Simulation summary

aluminum (Al) in Fm-3m, #225, Co_Al-O_i pair, 3.37 Å pair in a 108-site cell, 2 host atoms common to both first shells, O–Al coordination number 4; RPBE on rescaled r2SCAN geometries (remark: not checked against measurements; takes r2SCAN's k-mesh correction, which is too large for this functional; too high if the lone guest has a lower state with a moment; may not be converged with the k-mesh); binding energy (positive for attraction) 0.045 eV
one Al atom on free-standing pristine monolayer 1H-WSe2, at 4% biaxial tension; r2SCAN+rVV10 (remark: this method missed its lab check); E_sheet + E_free atom − E_sheet+atom at the most stable site 1.71 eV; relative energy of the permeation transition state (reference: isolated atom) -0.04 eV; energy at the most stable site relative to bulk Al 2.02 eV; relative energy of the pass-through transition state (zero: Al atom in its bulk) 3.69 eV
one Ca atom on a free-standing GaSe monolayer missing one Se atom from its upper face; HSE06+rVV10 on r2SCAN+rVV10 geometries (remark: the same calculation in r2SCAN+rVV10 missed its lab check; a lower state that displaces an atom of the sheet isn't counted); E_sheet + E_free atom − E_sheet+atom at the most stable site 2.79 eV; ΔE at the most stable site, relative to an adatom on the defect-free sheet -1.30 eV
one Rh atom on free-standing monolayer 1T-HfSe2 with one Se vacancy in the upper face; HSE06+rVV10 on r2SCAN+rVV10 geometries (remark: the same calculation in r2SCAN+rVV10 missed its lab check); E_sheet + E_free atom − E_sheet+atom at the most stable site 5.01 eV; ΔE at the most stable site, relative to an adatom on the defect-free sheet -1.19 eV
lone gold (Au) atom on free-standing pristine monolayer h-BN, lattice stretched 6% in both in-plane directions; RPBE on r2SCAN+rVV10 geometries (remark: the same calculation in r2SCAN+rVV10 missed its lab check); E_sheet + E_free atom − E_sheet+atom at the most stable site -0.10 eV; relative energy of the permeation transition state (reference: isolated atom) 6.10 eV
single Mg atom on S-deficient freestanding monolayer 1H-NbS2, one S atom removed from the top surface; r2SCAN+rVV10 on rev-vdW-DF2 geometries (remark: this method missed its lab check; noisy, as this method makes the sheet falsely magnetic; a site away from the opening is lower); E_sheet + E_free atom − E_sheet+atom at the most stable site 2.48 eV; ΔE at the most stable site, relative to an adatom on the defect-free sheet 0.55 eV
one Na atom on free-standing monolayer 1H-MoS2 with one S vacancy in the top face, under 4% biaxial tensile strain; HSE06+rVV10 on r2SCAN+rVV10 geometries (remark: the same calculation in r2SCAN+rVV10 missed its lab check); E_sheet + E_free atom − E_sheet+atom at the most stable site 2.95 eV; relative energy of the permeation transition state (reference: isolated atom) 1.23 eV; ΔE at the most stable site, relative to an adatom on the defect-free sheet -0.76 eV; energy relative to an adatom on the pristine sheet at the transition state for passing through 3.41 eV
one Ta atom on free-standing single-layer 1H-MoS2 with a lone substitutional Nb on one Mo position; HSE06+rVV10 on r2SCAN+rVV10 geometries (remark: the same calculation in r2SCAN+rVV10 missed its lab check; a lower state that displaces an atom of the sheet isn't counted); E_sheet + E_free atom − E_sheet+atom at the most stable site 4.92 eV; ΔE at the most stable site, relative to an adatom on the defect-free sheet -2.00 eV
one Rh atom on freestanding single-layer h-BN with an isolated N monovacancy; HSE06+rVV10 on r2SCAN+rVV10 geometries (remark: the same calculation in r2SCAN+rVV10 missed its lab check); E_sheet + E_free atom − E_sheet+atom at the most stable site 7.10 eV; relative energy of the permeation transition state (reference: isolated atom) -2.79 eV; ΔE at the most stable site, relative to an adatom on the defect-free sheet -6.15 eV; energy relative to an adatom on the pristine sheet at the transition state for passing through -1.84 eV
single Ru atom on free-standing graphene with a single C vacancy (biaxial tension, 2%); RPBE on r2SCAN+rVV10 geometries (remark: the same calculation in r2SCAN+rVV10 missed its lab check); E_sheet + E_free atom − E_sheet+atom at the most stable site 8.51 eV; relative energy of the permeation transition state (reference: isolated atom) -4.95 eV; ΔE at the most stable site, relative to an adatom on the defect-free sheet -7.33 eV; energy relative to an adatom on the pristine sheet at the transition state for passing through -3.77 eV
Ru single atom on a free-standing 1H-WSe2 monolayer with a single O-for-Se substitution in the top Se layer; HSE06+rVV10 on r2SCAN+rVV10 geometries (remark: the same calculation in r2SCAN+rVV10 missed its lab check; a lower state that displaces an atom of the sheet isn't counted); E_sheet + E_free atom − E_sheet+atom at the most stable site 2.18 eV; ΔE at the most stable site, relative to an adatom on the defect-free sheet -0.23 eV
lone lithium (Li) atom on free-standing pristine monolayer h-BN, lattice stretched 4% in both in-plane directions; r2SCAN+rVV10 (remark: this method missed its lab check); E_sheet + E_free atom − E_sheet+atom at the most stable site 0.16 eV; relative energy of the permeation transition state (reference: isolated atom) 4.89 eV; energy at the most stable site relative to bulk Li 1.47 eV; relative energy of the pass-through transition state (zero: Li atom in its bulk) 6.52 eV
one Ca atom on free-standing pristine monolayer h-BN; r2SCAN+rVV10 (remark: this method missed its lab check); E_sheet + E_free atom − E_sheet+atom at the most stable site 0.19 eV; relative energy of the permeation transition state (reference: isolated atom) 7.54 eV; energy at the most stable site relative to bulk Ca 2.04 eV; relative energy of the pass-through transition state (zero: Ca atom in its bulk) 9.77 eV
single Cd atom on a freestanding h-BN sheet, one layer thick, with a divacancy; RPBE on r2SCAN+rVV10 geometries (remark: the same calculation in r2SCAN+rVV10 missed its lab check); E_sheet + E_free atom − E_sheet+atom at the most stable site 2.46 eV; relative energy of the permeation transition state (reference: isolated atom) -2.39 eV; ΔE at the most stable site, relative to an adatom on the defect-free sheet -2.58 eV; energy relative to an adatom on the pristine sheet at the transition state for passing through -2.51 eV
single Au atom on S-deficient freestanding monolayer 1H-WS2, two neighbouring S atoms removed from the top surface; rev-vdW-DF2 on r2SCAN+rVV10 geometries (remark: the same calculation in r2SCAN+rVV10 missed its lab check); E_sheet + E_free atom − E_sheet+atom at the most stable site 2.83 eV; relative energy of the permeation transition state (reference: isolated atom) 2.85 eV; ΔE at the most stable site, relative to an adatom on the defect-free sheet -2.01 eV; energy relative to an adatom on the pristine sheet at the transition state for passing through 3.67 eV
one Li atom on defect-free freestanding single-layer 1H-TaS2; RPBE on rev-vdW-DF2 geometries (remark: the same calculation in r2SCAN+rVV10 missed its lab check); E_sheet + E_free atom − E_sheet+atom at the most stable site 3.26 eV; relative energy of the permeation transition state (reference: isolated atom) 1.15 eV